Computed values

| compound | space group | functional | result |
|---|---|---|---|
| Rb3I2Cl | P-3m1, #164 | r²SCAN+rVV10 | root-mean-square displacement of Rb along one axis at 0 K 0.058 Å; root-mean-square displacement of I along one axis at 0 K 0.053 Å; root-mean-square displacement of Cl along one axis at 0 K 0.071 Å |
| Zr2N2S | P-3m1, #164 | r2SCAN meta-GGA | root-mean-square displacement of Zr along one axis at 0 K 0.032 Å; root-mean-square displacement of N along one axis at 0 K 0.051 Å; root-mean-square displacement of S along one axis at 0 K 0.049 Å |
| Mo3Cs2O10 | C2/c, #15 | r2SCAN meta-GGA | root-mean-square displacement of Cs along one axis at 0 K 0.051 Å; root-mean-square displacement of Mo along one axis at 0 K 0.041 Å; root-mean-square displacement of O along one axis at 0 K 0.073 Å |
| stannite CFTS | - | r2SCAN meta-GGA | root-mean-square displacement of Cu along one axis at 0 K 0.053 Å; root-mean-square displacement of Fe along one axis at 0 K 0.048 Å; root-mean-square displacement of Sn along one axis at 0 K 0.039 Å; root-mean-square displacement of S along one axis at 0 K 0.051 Å |
| zinc-blende MgSe | F-43m | r²SCAN+rVV10 | root-mean-square displacement of Mg along one axis at 0 K 0.061 Å; root-mean-square displacement of Se along one axis at 0 K 0.046 Å |
| MnZnAsO6 | P-31c, #163 | r²SCAN+U | root-mean-square displacement of Zn along one axis at 0 K 0.045 Å; root-mean-square displacement of Mn along one axis at 0 K 0.037 Å; root-mean-square displacement of As along one axis at 0 K 0.036 Å; root-mean-square displacement of O along one axis at 0 K 0.053 Å |
| InN | F-43m | r2SCAN meta-GGA | root-mean-square displacement of In along one axis at 0 K 0.035 Å; root-mean-square displacement of N along one axis at 0 K 0.053 Å |
| Dy2CuS2O14Te2 | P-1, #2 | r2SCAN meta-GGA | root-mean-square displacement of Dy along one axis at 0 K 0.032 Å; root-mean-square displacement of Cu along one axis at 0 K 0.041 Å; root-mean-square displacement of Te along one axis at 0 K 0.034 Å; root-mean-square displacement of S along one axis at 0 K 0.041 Å; root-mean-square displacement of O along one axis at 0 K 0.060 Å |
| hexagonal gallium(II) sulfide | - | r²SCAN+rVV10 | root-mean-square displacement of Ga along one axis at 0 K 0.045 Å; root-mean-square displacement of S along one axis at 0 K 0.051 Å |
| LaMnO4 | P21/c | r²SCAN+U | root-mean-square displacement of La along one axis at 0 K 0.035 Å; root-mean-square displacement of Mn along one axis at 0 K 0.039 Å; root-mean-square displacement of O along one axis at 0 K 0.063 Å |
| YTa7O19 | P-6c2 | r2SCAN meta-GGA | root-mean-square displacement of Y along one axis at 0 K 0.040 Å; root-mean-square displacement of Ta along one axis at 0 K 0.028 Å; root-mean-square displacement of O along one axis at 0 K 0.056 Å |
| Ba5PN5 | C2/m, #12 | r2SCAN meta-GGA | root-mean-square displacement of Ba along one axis at 0 K 0.039 Å; root-mean-square displacement of P along one axis at 0 K 0.043 Å; root-mean-square displacement of N along one axis at 0 K 0.064 Å |
| B2 CoAl | Pm-3m | r2SCAN meta-GGA | root-mean-square displacement of Co along one axis at 0 K 0.037 Å; root-mean-square displacement of Al along one axis at 0 K 0.045 Å |
| Be2ZnTe3 | Cc, #9 | r2SCAN meta-GGA | root-mean-square displacement of Zn along one axis at 0 K 0.047 Å; root-mean-square displacement of Be along one axis at 0 K 0.071 Å; root-mean-square displacement of Te along one axis at 0 K 0.037 Å |
| SrMg2Pt | Cmcm | r2SCAN meta-GGA | root-mean-square displacement of Sr along one axis at 0 K 0.047 Å; root-mean-square displacement of Mg along one axis at 0 K 0.061 Å; root-mean-square displacement of Pt along one axis at 0 K 0.036 Å |
| Zr5Sb3S | P63/mcm, #193 | r2SCAN meta-GGA | root-mean-square displacement of Zr along one axis at 0 K 0.038 Å; root-mean-square displacement of Sb along one axis at 0 K 0.035 Å; root-mean-square displacement of S along one axis at 0 K 0.047 Å |
| FeYO4 | I41/amd, #141 | r²SCAN+U | root-mean-square displacement of Y along one axis at 0 K 0.036 Å; root-mean-square displacement of Fe along one axis at 0 K 0.039 Å; root-mean-square displacement of O along one axis at 0 K 0.063 Å |
| molybdenum dioxide | R3m, #160 | r²SCAN+U+rVV10 | root-mean-square displacement of Mo along one axis at 0 K 0.029 Å; root-mean-square displacement of O along one axis at 0 K 0.049 Å |
| akimotoite (magnesium metasilicate) | R-3, #148 | r2SCAN meta-GGA | root-mean-square displacement of Mg along one axis at 0 K 0.047 Å; root-mean-square displacement of Si along one axis at 0 K 0.038 Å; root-mean-square displacement of O along one axis at 0 K 0.048 Å |
| Au5MnY3 | R-3, #148 | r2SCAN meta-GGA | root-mean-square displacement of Y along one axis at 0 K 0.042 Å; root-mean-square displacement of Mn along one axis at 0 K 0.049 Å; root-mean-square displacement of Au along one axis at 0 K 0.038 Å |
| LaSr3P3 | P213, #198 | r²SCAN+rVV10 | root-mean-square displacement of Sr along one axis at 0 K 0.044 Å; root-mean-square displacement of La along one axis at 0 K 0.038 Å; root-mean-square displacement of P along one axis at 0 K 0.055 Å |
| Mn2CoSn | Imm2 | r2SCAN meta-GGA | root-mean-square displacement of Mn along one axis at 0 K 0.045 Å; root-mean-square displacement of Co along one axis at 0 K 0.046 Å; root-mean-square displacement of Sn along one axis at 0 K 0.036 Å |
| BeZn3Te4 | P-43m, #215 | r²SCAN+rVV10 | root-mean-square displacement of Zn along one axis at 0 K 0.049 Å; root-mean-square displacement of Be along one axis at 0 K 0.073 Å; root-mean-square displacement of Te along one axis at 0 K 0.038 Å |
| Ba2CuF6 | Cmce | r2SCAN meta-GGA | root-mean-square displacement of Ba along one axis at 0 K 0.039 Å; root-mean-square displacement of Cu along one axis at 0 K 0.043 Å; root-mean-square displacement of F along one axis at 0 K 0.070 Å |